First-principles data

monoclinic HfO2 (P21/c), Mg on Hf's site next to W on Hf's site, charge -2, spin 1, about C1 symmetry, nucleus: W with 7 O at 1.96 to 2.22 Å, part of the defect and with the most spin by r2SCAN on HSE06 geometries -> Voronoi spin population of the atom 1.454 electrons